First-principles data

We ran r2SCAN on a neutral lanthanum vacancy (V_{La}) in monoclinic La₂Cu₂Al [C2/c, No. 15] (lanthanum chemical potential at its upper limit) and found that its formation enthalpy is 1.86 eV.

We ran r²SCAN+rVV10 on a neutral bromine vacancy (V_{Br}) in monoclinic NbOBr₂ [C2, No. 5] (4c site (0.13, 0.04, 0.07), under Br-rich conditions) and found that its formation enthalpy is 2.99 eV.

When a neutral tellurium vacancy (V_{Te}) in hexagonal WTe₂ [P6̄m2, No. 187] (tellurium chemical potential at its upper limit) is calculated with r²SCAN+rVV10 (remark: Another defect let the crystal relax to a form that is 13 meV per atom lower, so the crystal is unstable at 0 K, and these numbers are for the undistorted form), the formation enthalpy is 2.62 eV.

We ran r2SCAN on a neutral phosphorus vacancy (V_{P}) in rhombohedral CdAl₄P₄Se [R3m, No. 160] (Wyckoff position 3a at (0, 0, 0.05), P-rich limit) and found that its formation enthalpy is 3.95 eV.

We ran r²SCAN+U on a neutral magnesium vacancy (Vac_{Mg}) in orthorhombic MgVO₃ [Cmcm, No. 63] (magnesium chemical potential at its upper limit) and found that its formation enthalpy is 5.50 eV.

When a neutral palladium vacancy (V_{Pd}) in orthorhombic ScPdGa [Pnma, No. 62] (palladium chemical potential at its upper limit) is calculated with r2SCAN, the formation enthalpy is 2.43 eV.

We ran r²SCAN+U on a neutral O vacancy in NiCr2O4 [Ima2] (site 8c at 0.03 0.74 1.0, O-rich) and found that its formation enthalpy is 5.38 eV.

When a neutral S vacancy in MgS [F-43m] (S-rich) is calculated with r2SCAN, the formation enthalpy is 4.80 eV.

We ran r²SCAN+rVV10 on a neutral bismuth vacancy (V_{Bi}) in tetragonal Ca₄Bi₂Te [I4̄2d, No. 122] (bismuth chemical potential at its upper limit) and found that its formation enthalpy is 3.95 eV.

When a neutral oxygen vacancy (V_{O}) in paramelaconite (Cu₄O₃) (Wyckoff position 4a at (0, 0.75, 0.12), O-rich limit) is calculated with r2SCAN, the formation enthalpy is 2.75 eV.

When a neutral C vacancy in Ta4Co2C [Fd-3m] (C-rich) is calculated with r2SCAN, the formation enthalpy is 2.77 eV.

We ran r²SCAN+U on a neutral potassium vacancy (Vac_{K}) in orthorhombic KV(HPO₃)₂ [Cmc2₁, No. 36] (potassium chemical potential at its upper limit) and found that its formation enthalpy is 4.00 eV.

When a neutral nickel vacancy (V_{Ni}) in tetragonal NiPd₂Pt₂ [I4/mmm, No. 139] (nickel chemical potential at its upper limit) is calculated with r2SCAN, the formation enthalpy is 1.39 eV.

When a neutral Al vacancy in GaAlP2 [P-4m2] (Al-rich) is calculated with r2SCAN, the formation enthalpy is 5.33 eV.

When a neutral oxygen vacancy (V_{O}) in orthorhombic GdAlO₃ (4c site (0.48, 0.25, 0.57), under O-rich conditions) is calculated with r2SCAN, the formation enthalpy is 6.94 eV.

When a neutral scandium vacancy (V_{Sc}) in monoclinic Sc₆AsS₅ [C2/m, No. 12] (Wyckoff 8j, x = 0.25, y = 0.33, z = 0.75, scandium-rich growth) is calculated with r2SCAN, the formation enthalpy is 1.24 eV.

When a neutral copper vacancy (V_{Cu}) in tetragonal BiCuOTe [P4/nmm, No. 129] (copper chemical potential at its upper limit) is calculated with r2SCAN, the formation enthalpy is -0.24 eV.

When a neutral erbium vacancy (V_{Er}) in hexagonal Er₅Tl₃ [P6₃/mcm, No. 193] (Wyckoff position 4d (1/3, 2/3, 0), Er-rich conditions) is calculated with r2SCAN, the formation enthalpy is 2.37 eV.

We ran r2SCAN on a neutral fluorine vacancy (V_{F}) in tetragonal K(IF₅)₂(HF₂) [I4/mcm, No. 140] (8h site at (0.29, 0.79, 0), F-rich conditions) and found that its formation enthalpy is 3.36 eV.

We ran r2SCAN on a neutral phosphorus vacancy (V_{P}) in monoclinic Ba₂Cu₂P₂Te₂O₁₃ [C2/c, No. 15] (phosphorus chemical potential at its upper limit) and found that its formation enthalpy is 11.02 eV.

We ran r2SCAN on a neutral O vacancy in tetragonal BaO2 [I4/mmm] (O-rich) and found that its formation enthalpy is 0.80 eV.

We ran r2SCAN on a neutral cadmium vacancy (V_{Cd}) in tetragonal Hg₂CdZnS₄ [I4̄2m, No. 121] (cadmium chemical potential at its upper limit) and found that its formation enthalpy is 3.58 eV.

We ran r²SCAN+U on a neutral oxygen vacancy (V_{O}) in hexagonal BaFe₄O₇ [P6₃/m, No. 176] (Wyckoff position 2a at (0, 0, 0.25), O-rich limit) and found that its formation enthalpy is 3.90 eV.

We ran r2SCAN on a neutral Y vacancy in Y7ScO12 [C2/c] (site 4e at 0 0.22 0.25, Y-rich) and found that its formation enthalpy is 13.73 eV.